{"formula": "monoclinic magnesium cadmium selenide Mg2CdSe3", "sg": "No. 9", "xc": "DFT-r2SCAN", "modulus of rigidity [GPa]": 17, "tensile modulus [GPa]": 45}